DFT results

Calculations on the elementary step Ru(cymene)(chd)(ads) → Ru(cyclo[C(CH(CH2)(CH3))CHCHC(CH3)CHCH])(chd)(ads) + H(ads) on Ru(10-15) at a CO precoverage of 5.9 nm⁻² (1.69 nm² cell, chd: 1,3-cyclohexadiene, cymene: p-cymene) with rev-vdW-DF2 (remark: this method missed its lab check on clean surfaces' barriers; an adsorbate's ring lies on the surface, and has nearly left its metal) yield an activation barrier relative to the adsorbed reactant of 0.75 eV.
Calculations on the dissociation of adsorbed H2 into 2 H adatoms on Ir(111) with NH preadsorbed at 7.8 nm⁻² (1.03 nm² cell) with optB88-vdW//rev-vdW-DF2 (remark: the same calculation in rev-vdW-DF2 missed its lab check on clean surfaces' barriers; the layer rearranges into a lower form than its reference; the layer has a lower arrangement that the search missed; the barrier may be too high, as the path starts above the reactants' lowest state; counts from the reactant's rearranged layer; the top may be too high, as its layer is in a higher form than the reactant's; the saddle is mainly another motion than the bond's breaking) yield an activation barrier relative to the adsorbed reactant of 0.68 eV.
With optB88-vdW//rev-vdW-DF2, we obtain for the elementary step MoOCl3* → MoCl3* + O* on CH3-covered Mo(110) with 7.1 preadsorbed CH3 per nm² (1.12 nm² cell) (remark: the same calculation in rev-vdW-DF2 missed its lab check on clean surfaces' barriers; the layer rearranges into a higher form than its reference, and a lower one may exist; the saddle has no imaginary mode on a rigid slab; further bonds break past the saddle) an activation barrier relative to the adsorbed reactant of 0.54 eV.
Calculations on the reaction Rh(EtCp)(cod)* → Rh(cod)* + (EtCp)* on Rh(111) precovered with 7.6 O per nm² (1.57 nm² cell, cod: 1,5-cyclooctadiene) with rev-vdW-DF2 (remark: this method missed its lab check on clean surfaces' barriers; includes a transfer of charge that depends on the cell, and is probably overstated; the layer has a lower arrangement that the search missed; the layer rearranges into a higher form than its reference, and a lower one may exist; the search may have missed a lower arrangement of the layer; the saddle is mainly another motion than the bond's breaking) yield an activation barrier relative to the adsorbed reactant of 1.25 eV.
With rev-vdW-DF2, we obtain for cleavage of the ring–SiCl bond in cyclo[CH(SiCl)CHCHCHCH]*, giving (Cp)* and SiCl*, on the (010) face of ScSi terminated by Sc/Si (axes c < a < b) (remark: this method missed its lab check; the path may rise further; only an estimate, as no saddle converged) an activation barrier relative to the adsorbed reactant of 0.21 eV.
Calculations on CCC(a) → C2(a) + C(a), RuAl(110), Al/Ru termination with optB88-vdW//rev-vdW-DF2 (remark: the same calculation in rev-vdW-DF2 missed its lab check) yield an activation barrier relative to the adsorbed reactant of 1.00 eV.
With rev-vdW-DF2, we obtain for the reaction Ti(CH3CH(CH3)O)4* → Ti(CH3CH(CH3)O)3(CH3C(CH3)O)* + H* on Si-terminated C54-TiSi2(111) precovered with 8.8 Si per nm² (1.82 nm² cell) (remark: this method missed its lab check on clean surfaces' barriers; the barrier may be too high, as the path starts above the reactants' lowest state; the search may have missed a lower arrangement of the layer) an activation barrier relative to the adsorbed reactant of 1.75 eV and a saddle-point energy with respect to the gaseous reactant of -0.01 eV.
Calculations on the surface step WCl_ads → W_ads + Cl_ads on tetragonal WSi2(112) (Si-terminated) with 12.1 Si per nm² preadsorbed (1.24 nm² cell) with r2SCAN+rVV10//rev-vdW-DF2 (remark: the same calculation in rev-vdW-DF2 missed its lab check on clean surfaces' barriers; the surface itself rearranges) yield an activation barrier relative to the adsorbed reactant of 0.40 eV and a ΔEa,app (covered − clean), with gas-phase reference states of -0.79 eV.
Calculations on the reaction Hf(CH3)2Cp2* → Hf(cyclo[CCHCHCHCH])(CH3)2(Cp)* + H* on Si-terminated HfSi(210) (axes b < c < a) with RPBE//rev-vdW-DF2 yield an activation barrier relative to the adsorbed reactant of 1.23 eV and a saddle-point energy with respect to the gaseous reactant of 1.27 eV.
With optB88-vdW//rev-vdW-DF2, we obtain for the reaction HfHCp(NH)Cl* → HfCp(NH)Cl* + H* on Hf/N-terminated HfN(100) (remark: the same calculation in rev-vdW-DF2 missed its lab check) an activation barrier relative to the adsorbed reactant of 0.73 eV.
With optB88-vdW//rev-vdW-DF2, we obtain for the reaction Mo(C6H6)* → Mo(cyclo[CCHCHCHCHCH])* + H* on Mo/Si-terminated tetragonal MoSi2(110) (remark: the same calculation in rev-vdW-DF2 missed its lab check) an activation barrier relative to the adsorbed reactant of 1.13 eV.
With r2SCAN+rVV10//rev-vdW-DF2, we obtain for the reaction NiCp(NO)* → Ni(NO)* + (Cp)* on Al/Ni-terminated NiAl(110) precovered with 6.4 CH3 per nm² (0.94 nm² cell) (remark: the same calculation in rev-vdW-DF2 missed its lab check on clean surfaces' barriers; a lower path may have been missed; only an estimate, as no saddle converged) an activation barrier relative to the adsorbed reactant of 2.74 eV and a saddle-point energy with respect to the gaseous reactant of 0.81 eV.
Calculations on the reaction Ni(dmap)2* → Ni(CH3N(CH3)CH2C(CH3)O)(dmap)* + H* on Ni/Si-terminated NiSi(111) precovered with 2.6 H per nm² (1.54 nm² cell, dmap: 1-dimethylamino-2-propoxide) with optB88-vdW//rev-vdW-DF2 (remark: the same calculation in rev-vdW-DF2 missed its lab check on clean surfaces' barriers; the layer rearranges into a higher form than its reference, and a lower one may exist) yield an activation barrier relative to the adsorbed reactant of 1.84 eV and a saddle-point energy with respect to the gaseous reactant of -2.30 eV.
With r2SCAN+rVV10//rev-vdW-DF2, we obtain for the reaction SiH3N(CH3)2* → SiH2N(CH3)2* + H* on Si-terminated CoSi2(111) precovered with 1.8 PF3 per nm² (1.12 nm² cell) (remark: the same calculation in rev-vdW-DF2 missed its lab check on clean surfaces' barriers) an activation barrier relative to the adsorbed reactant of 0.36 eV.